Formula  Symmetry  System  Theory  Remark  Result  experiment
AlAsSiS  -  Ga substituting for Al in a sheet, 1 in 12  HSE06  doubtful  ionization energy 6.2 eV  -
tetragonal PtS  -  Pd incorporated on the Pt sublattice (Pd_Pt), 1-in-16 replacement  r2SCANh+SOC  -  calculated widest gap near the Fermi level 1.162 eV; calculated gap between filled and empty levels 1.162 eV  PtS (tetragonal, B17, P42/mmc): band gap = 0.64 eV (polycrystal, thermal gap, p-type)
Cd5HgSe4Te2  Cm  neutral Te vacancy (next to 3 Cd and 1 Hg), 36-atom cell, from the pure elements  PBEsol  -  formation energy 1.7 eV  -
Au8Cu  I4/mmm  neutral Cu-on-Au antisite (next to 10 Au and 2 Cu), 27-atom cell  r2SCAN  -  mean outward shift of the defect site's first shell of neighbours -0.052 Å; largest shift of a host atom 0.151 Å  -
V6Ni3Pt  #38  -  PET-OMat-S (machine-learned potential)  -  elastic Debye temperature 313.5 K  -
Fe4CoPt3  #12  Ag incorporated on the Pt sublattice (Ag_Pt) (next to 4 Co and 8 Fe), 1-in-12 replacement  BEEF-vdW  -  density of states within about 0.4 eV of the Fermi level 0.846 states/eV per atom; spin polarisation near the Fermi level -56.13 %; net spin moment of the cell 55.88 μB; largest spin moment on one atom 2.907 μB  -
BaO6Cl2  #43  -  r2SCAN+rVV10  -  calculated smallest direct gap 6.144 eV  -
Ta2Cr  #139  -  HISS  -  density of states within about 0.2 eV of the Fermi level 0.768 states/eV per atom; mean Fermi velocity 4.661 10⁵ m/s  -
Nb5TiC6(010)  #12  film 14.1 angstroms in thickness  HSE06  -  work function 3.8 eV  -
Tl2Cu2GeTe4  Fmm2  (110) surface, 12.4 Å film  r2SCAN  -  electron affinity 4.3 eV  -
CaHfV2O8(100)  #119  film 3.5 angstroms in thickness  PBEsol  -  surface energy 0.7 J/m2  -
CoNi2InSb  #187  -  PBEsol+DMFT  -  largest lasting moment of a d shell in the paramagnet 0.224 μB; largest instantaneous moment of a d shell 1.347 μB  -
β-Nb2C  -  -  r2SCAN  -  density of states within about 0.4 eV of the Fermi level 0.447 states/eV per atom  -
RbSc5Te8  #12  neutral Te vacancy defect (Vac_Te) (site 2 of 4), supercell of 28 atoms  B1WC  doubtful: the moment doesn't fit the electron count, so bands are partly filled on this k-mesh  calculated widest gap near the Fermi level 0.869 eV; calculated gap between filled and empty levels 0.000 eV; net spin moment of the cell 1.001 μB; largest spin moment on one atom 0.126 μB  -
AuCuSn2(10-10)  #164  film 7.3 angstroms in thickness  r2SCAN  -  calculated band gap 0.0 eV  -
RbAgI2  #119  -  PBEsol  -  mean electron effective mass 0.23 m_e  -
Hf3RhS6  #148  -  PBEsol  -  calculated band gap 0.0 eV  -
SiSn  #10  neutral Si antisite on the Sn site (Si_Sn) (next to 4 Sn), 24-atom supercell, Sn-rich conditions  PET-OMAD-S (machine-learned potential)  -  formation energy -0.4 eV  -
La6Co2Pd  #162  -  PET-OMat-S (machine-learned potential)  -  lowest optical phonon at the zone centre (negative if imaginary) 32.45 cm⁻¹  -
ScTi3Co8  #160  -  r2SCAN  doubtful: a missing or small moment may come from starting with too little spin, or none  formation energy -0.1 eV/atom  -
SrPd3CuB  P6/mmm  Ag substituting for Pd, 1 in 18  SevenNet-0 (machine-learned potential)  -  substitution energy 1.1 eV  -
Fe2Pd7(010)  #69  film 11.3 angstroms in thickness  r2SCAN  -  work function 4.7 eV  -
Cs2Ag2ZrS3Se  #1  neutral Zr antisite on the Ag site (Zr_Ag) (site 2 of 2), supercell of 36 atoms  PBEsol  -  net spin moment of the cell 1 μB; largest spin moment on one atom 0.212 μB  -
Cs2TaBr2I4  #12  -  SevenNet-l3i5 (machine-learned potential)  -  volume 44 Å³/atom  -
Ca2PdAu  #123  Na incorporated on the Ca sublattice (Na_Ca), 1-in-16 replacement  N12  -  density of states within about 0.4 eV of the Fermi level 0.436 states/eV per atom  -
Rb4Zn2PbSn  #38  -  vdW-DF-cx  -  formation energy -0.2 eV/atom  -
Ta5Fe  #123  -  PBEsol+DMFT  -  largest lasting moment of a d shell in the paramagnet 0.462 μB; largest instantaneous moment of a d shell 1.830 μB; mass enhancement of the quasiparticles 1.198  -
KTlTeSe4  #8  neutral Te vacancy defect (Vac_Te), supercell of 28 atoms  HSE06  -  calculated widest gap near the Fermi level 1.186 eV; calculated gap between filled and empty levels 0.000 eV  -
ZnIn2TiO6  #146  neutral O vacancy defect (Vac_O) (3-fold site), relative to the pure elements, supercell of 40 atoms  SevenNet-l3i5+D3(BJ) (machine-learned potential)  -  formation energy 4.6 eV  -
Zr2AuAg  #139  -  SG4  -  density of states within about 0.4 eV of the Fermi level 0.929 states/eV per atom  -
TaAlB(100)  #63  film 9.9 angstroms in thickness  HSE06  -  density of states within about 0.2 eV of the Fermi level 0.441 states/eV per atom  -
Mg3Ru3Ga2B  #189  neutral Mg antisite on the Ru site (Mg_Ru), supercell of 27 atoms  rev-vdW-DF2  -  density of states within about 0.4 eV of the Fermi level 0.382 states/eV per atom  -